DFT results

[PBEsol ΔSCF on r²SCAN+rVV10 geometries] hydroxylated (001) face of monoclinic-phase HfO2 bearing 7.6 bridging OH groups per square nanometer, surface O atom (bonded to H and 2 Hf; donating an H bond to O; 0.3 Å below the adsorbate-free surface's top heavy atom) beside the adsorbed product of the step O-H* + O-HfCl3* → (O)2HfCl2* + HCl (earlier: HfCl4 binds at O-H and loses Cl as HCl), adsorption density 0.95 nm⁻² (remark: its lab check passed, but had no case like this; the product may have lower forms): BE(O 1s) relative to E_vac of the surface prior to adsorption (single-line experimental calibration) = 536.22 eV, O 1s binding energy shift relative to the substrate peak = 0.81 eV
[HSE06 ΔSCF on r²SCAN+rVV10 geometries] hydroxyl-covered (0001) face of alpha-Al2O3 bearing 15.3 bridged OH groups per square nanometre, surface O atom (bonded to 2 Al, and to Hf of the adsorbate; level with the adsorbate-free surface's top heavy atom; O-Al 1.82 to 1.97 Å, O-adsorbate Hf 1.90 Å) beside the adsorbed product of the step O-H* + O-HfCl3* → (O)2HfCl2* + HCl (earlier: HfCl4 binds at O-H and loses Cl as HCl), adsorption density 0.73 nm⁻² (remark: its lab check passed, but had no case like this; the product may have lower forms): BE(O 1s) relative to E_vac of the surface prior to adsorption (single-line experimental calibration) = 534.52 eV, O 1s binding energy shift relative to the substrate peak = 0.37 eV
[HSE06 ΔSCF on r²SCAN+rVV10 geometries] (101) face of alpha-cristobalite SiO2 carrying 4.9 hydroxyls per square nanometre as single silanols, surface O atom (bonded to Si, and to Ti of the adsorbate; 0.2 Å below the adsorbate-free surface's top heavy atom) beside the adsorbed product of the step O-Ti(C5Me5)(OMe)2* + O3 → O-Ti(OMe)2(C5Me5O3)* (earlier: Ti(C5Me5)(OMe)3 binds at O-H and loses OMe as MeOH), adsorption density 0.61 nm⁻² (remark: its lab check passed, but had no case like this; the product may have lower forms): BE(O 1s) relative to E_vac of the surface prior to adsorption (single-line experimental calibration) = 536.87 eV, O 1s binding energy shift relative to the substrate peak = -1.08 eV